Calculated properties

rhombohedral InGaZnO₄ (R3m) with Re substituting for 11.1% of the Zn (1.4×10²¹ dopants per cm³), crystal with Ga and Zn in separate layers, periodic array of neutral dopants, at the undoped r2SCAN lattice, lowest competing form, site symmetry m
functional: r2SCAN
remark: not checked against measurements
ΔE vs. the preferred site-symmetry-1 configuration: 0.13 eV
avg. NN bond length at the Re atom: 2.092 Å
shortest Re nearest-neighbor distance: 2.005 Å
maximum Re–ligand bond length: 2.154 Å
magnitude of the Re off-centring from the lattice site: 0.23 Å
total moment μ_tot per dopant: 3.98 μ_B

Zn₂SnO₄ (P₄₁₂₂) with F at 1.56% of the O positions and a dopant density of 7.7×10^20 cm^-3, periodic array of neutral dopants, site beside 3 Zn and 1 Sn, at the undoped r2SCAN lattice, a competing form, moved to the site beside 2 Zn and 2 Sn, site symmetry 1
functional: r2SCAN
remark: not checked against measurements
ΔE vs. the preferred site-symmetry-1 configuration: 0.26 eV
avg. NN bond length at the F atom: 2.281 Å
shortest F nearest-neighbor distance: 2.186 Å
maximum F–ligand bond length: 2.435 Å
magnitude of the F off-centring from the lattice site: 0.13 Å